Simulation summary

[LDA] P42/nmc tetragonal Hf0.5Zr0.5O2, Sc on 6.25% of cation sites, compensating O vacancies on 1.56% of O sites, clamped to the polar phase's (111) plane at -2% biaxial strain, in its own lowest orientation, one quasi-random Hf15Zr15Sc2O63 cell (remark: not checked against measurements; the tetragonal cell is distorted, and is tetragonal only on average): shortest lattice parameter of the pseudocubic cell = 4.996 Å, pseudocubic lattice parameter bpc, with apc ≤ bpc ≤ cpc = 5.002 Å, longest pseudocubic lattice parameter = 5.095 Å
[r²SCAN+rVV10] tetragonal (P42/nmc) ZrO2 with Pb on 3.12% of the cation sites and compensating vacancies on 1.56% of the O sites, stress-free, one quasi-random Zr31PbO63 cell (remark: not checked against measurements): shortest lattice parameter of the pseudocubic cell = 5.093 Å, pseudocubic lattice parameter bpc, with apc ≤ bpc ≤ cpc = 5.093 Å, longest pseudocubic lattice parameter = 5.213 Å
[LDA] Ge-doped m-Hf0.5Zr0.5O2 (P21/c), 9.38 cat% Ge, stress-free, one quasi-random Zr15Hf14Ge3O64 cell (remark: not checked against measurements): shortest lattice parameter of the pseudocubic cell = 5.047 Å, pseudocubic lattice parameter bpc, with apc ≤ bpc ≤ cpc = 5.087 Å, longest pseudocubic lattice parameter = 5.280 Å
[LDA] t-phase ZrO2 (P42/nmc) doped with 12.5% Al (cation-site basis) and 6.25% F (anion-site basis), stress-free, one quasi-random Zr28Al4O60F4 cell (remark: not checked against measurements): shortest lattice parameter of the pseudocubic cell = 4.991 Å, pseudocubic lattice parameter bpc, with apc ≤ bpc ≤ cpc = 5.025 Å, longest pseudocubic lattice parameter = 5.135 Å
[PBEsol] antipolar orthorhombic Hf0.5Zr0.5O2 (space group Pbca) in which aluminum substitutes for 3.12% of the cations and fluorine for 1.56% of the anions, stress-free, one quasi-random Zr16Hf15AlO63F cell (remark: not checked against measurements): shortest lattice parameter of the pseudocubic cell = 5.000 Å, pseudocubic lattice parameter bpc, with apc ≤ bpc ≤ cpc = 5.053 Å, longest pseudocubic lattice parameter = 5.225 Å
[r²SCAN+rVV10] Hf0.5Zr0.5O2 in the orthorhombic Pbcn structure with 12.5% Sb on the cation sublattice and 3.12% charge-compensating vacancies on the O sublattice, stress-free, one quasi-random Hf14Zr14Sb4O62 cell (remark: not checked against measurements): shortest lattice parameter of the pseudocubic cell = 4.991 Å, pseudocubic lattice parameter bpc, with apc ≤ bpc ≤ cpc = 5.208 Å, longest pseudocubic lattice parameter = 5.665 Å
[PBEsol] non-polar orthorhombic (Pbcn) HfO2 with Zr on 75% of the cation sites, with the dopants filling adjacent cation planes in turn, normal to the polar phase's b axis, stress-free, Zr24Hf8O64 cell: shortest lattice parameter of the pseudocubic cell = 4.966 Å, pseudocubic lattice parameter bpc, with apc ≤ bpc ≤ cpc = 5.197 Å, longest pseudocubic lattice parameter = 5.684 Å
[PBEsol] nonpolar Pbcn phase of HfO2 with 12.5% of the cations replaced by Al, 6.25% by Ge and 3.12% of the O atoms removed for charge neutrality, stress-free, one quasi-random Hf26Al4Ge2O62 cell (remark: not checked against measurements): shortest lattice parameter of the pseudocubic cell = 4.856 Å, pseudocubic lattice parameter bpc, with apc ≤ bpc ≤ cpc = 5.125 Å, longest pseudocubic lattice parameter = 5.602 Å
[r²SCAN+rVV10] Sn-doped Pbcn HfO2 (3.12 cat.% Sn), stress-free, one quasi-random Hf31SnO64 cell (remark: not checked against measurements): shortest lattice parameter of the pseudocubic cell = 4.898 Å, pseudocubic lattice parameter bpc, with apc ≤ bpc ≤ cpc = 5.203 Å, longest pseudocubic lattice parameter = 5.712 Å
[r2SCAN] non-polar orthorhombic (Pbcn) Hf0.5Zr0.5O2 with Sc on 6.25% of the cation sites, compensating vacancies on 1.56% of the O sites and uncompensated vacancies on 1.56% of the O sites, stress-free, one quasi-random Hf15Zr15Sc2O62 cell (remark: not checked against measurements; an electronic state is unsure): shortest lattice parameter of the pseudocubic cell = 4.961 Å, pseudocubic lattice parameter bpc, with apc ≤ bpc ≤ cpc = 5.227 Å, longest pseudocubic lattice parameter = 5.706 Å
[r2SCAN] tetragonal (P42/nmc) ZrO2 with Ce on 12.5% of the cation sites, clamped to the polar phase's (001) plane at +2% biaxial strain, in its own lowest orientation, one quasi-random Zr28Ce4O64 cell (remark: not checked against measurements; the tetragonal cell is distorted, and is tetragonal only on average): shortest lattice parameter of the pseudocubic cell = 5.190 Å, pseudocubic lattice parameter bpc, with apc ≤ bpc ≤ cpc = 5.226 Å, longest pseudocubic lattice parameter = 5.429 Å
[LDA] Ce-doped m-ZrO2 (P21/c), 6.25 cat% Ce, clamped to the polar phase's (001) plane at 0% biaxial strain, in its own lowest orientation, one quasi-random Zr30Ce2O64 cell (remark: not checked against measurements): shortest lattice parameter of the pseudocubic cell = 5.043 Å, pseudocubic lattice parameter bpc, with apc ≤ bpc ≤ cpc = 5.229 Å, longest pseudocubic lattice parameter = 5.256 Å
[r²SCAN+rVV10] monoclinic (P21/c) HfO2 with uncompensated vacancies on 3.12% of the O sites, clamped to the polar phase's (001) plane at 0% biaxial strain, in its own lowest orientation, Hf32O62 cell (remark: not checked against measurements): shortest lattice parameter of the pseudocubic cell = 5.015 Å, pseudocubic lattice parameter bpc, with apc ≤ bpc ≤ cpc = 5.230 Å, longest pseudocubic lattice parameter = 5.231 Å
[PBEsol] Be-doped m-Hf0.5Zr0.5O2 (P21/c), 3.12 cat% Be, with 1.56% compensating O vacancies, clamped to the polar phase's (111) plane at +2% biaxial strain, in its own lowest orientation, one quasi-random Zr16Hf15BeO63 cell (remark: not checked against measurements): shortest lattice parameter of the pseudocubic cell = 4.945 Å, pseudocubic lattice parameter bpc, with apc ≤ bpc ≤ cpc = 5.112 Å, longest pseudocubic lattice parameter = 5.313 Å
[r²SCAN+rVV10] P42/nmc tetragonal HfO2 containing 6.25% titanium on the metal sites, clamped to the polar phase's (111) plane at +3% biaxial strain, in its own lowest orientation, one quasi-random Hf30Ti2O64 cell (remark: not checked against measurements; the tetragonal cell is distorted, and is tetragonal only on average): shortest lattice parameter of the pseudocubic cell = 5.057 Å, pseudocubic lattice parameter bpc, with apc ≤ bpc ≤ cpc = 5.090 Å, longest pseudocubic lattice parameter = 5.234 Å
[LDA] m-phase HfO2 (P21/c) containing indium at 12.5% and niobium at 12.5% of all cations, stress-free, one quasi-random Hf24In4Nb4O64 cell (remark: not checked against measurements): shortest lattice parameter of the pseudocubic cell = 5.041 Å, pseudocubic lattice parameter bpc, with apc ≤ bpc ≤ cpc = 5.143 Å, longest pseudocubic lattice parameter = 5.201 Å